LaSrPdAg (Amm2) by PBEsol -> bulk modulus K 40 GPa
LiHfPtTl (F-43m) by HSE06 (remark: without LO-TO splitting) -> maximum zone-center phonon frequency (no LO-TO splitting) 352 cm-1
Pd3Sn4 (C2/m) by r2SCAN+SOC -> DOS near EF (about ±0.4 eV) 0.356 states/eV per atom
ordered Mg0.5Hg0.5Se (P2_1/m) by PET-MAD-S 1.6 (machine-learned potential) -> directionally averaged lattice thermal conductivity κL at 300 K 1.400 W/(m·K), isotopically pure lattice thermal conductivity κ_pure at 300 K, averaged over x, y and z 1.411 W/(m·K)
ordered Sc0.25In0.25Al0.5N (P2/m) by PBEsol -> wavenumber of the lowest-lying optical phonon at the Brillouin zone centre (negative if imaginary) 152.0 cm-1, orientationally averaged electronic relative permittivity εr,∞ 7.629, directionally averaged lattice thermal conductivity κL at 300 K 14.12 W/(m·K), isotopically pure lattice thermal conductivity κ_pure at 300 K, averaged over x, y and z 14.13 W/(m·K), long-wavelength refractive index n∞ averaged over polarisation directions 2.762
ordered BiSbSTe0.5Se1.5 (Cm) by rVV10 -> polycrystalline shear modulus in the Voigt-Reuss-Hill approximation 20.81 GPa, E_Hill 52.34 GPa, highest zone-center phonon frequency of the computed cell 229.2 cm-1, mixing energy relative to BiSbSTe2 and BiSbSSe2 in the C2/m structure -8.830 meV atom⁻¹, Voigt-Reuss-Hill Poisson ratio ν_VRH 0.257
Ta2Au (Fmmm) by MN15-L -> DOS near EF (about ±0.4 eV) 0.629 states/eV per atom
NbRh (P2/m), at 3 GPa by r²SCAN -> wavenumber of the lowest-lying optical phonon at the Brillouin zone centre (negative if imaginary) 77.15 cm-1
PbSnS2 (C2/m) by PET-OMat-S (machine-learned potential) -> ΔEf -0.49 eV/atom
Mg3Mn3Se4Te2 (P3m1), +1% biaxial strain in the (0001) plane by v2-sregTM (remark: not the ground state) -> net spin moment 1.25 μ_B/atom
Ti3Mo2 (R-3m), -1% biaxial strain in the (0001) plane by HSE06 -> wavenumber of the lowest-lying optical phonon at the Brillouin zone centre (negative if imaginary) 151.7 cm-1
WMo2S5Se (P3m1) by GFN1-xTB (tight binding) (remark: doubtful: it relaxed to a cell whose proportions differ from the given one's by over 8%) -> C13 13.13 GPa, C33 81.26 GPa, C44 12.44 GPa, Voigt-Reuss-Hill Poisson ratio ν_VRH 0.259